First-principles data

| formula | symmetry | case | functional | result |
|---|---|---|---|---|
| Mo-Pd compound MoPd | P-3m1 | (0001) slab, sites: 1 | RPA, on RPBE's structures | adsorption energy of O in the RPA 1.66 eV; adsorption energy of OH in the RPA 0.38 eV; adsorption energy of O less that of OH in the RPA 1.28 eV |
| LiCo2O4 | Fd-3m | (100) surface, sites: 1 | RPA, on RPBE's structures | adsorption energy of O in the RPA 2.55 eV; adsorption energy of Cl in the RPA -0.25 eV; adsorption energy of O less that of Cl in the RPA 2.80 eV |